DFT results

orthorhombic ordered In₀.₄Ga₀.₆P (space group Imm2) by r2SCAN -> harmonic mean of the directional hole effective masses 0.243 m0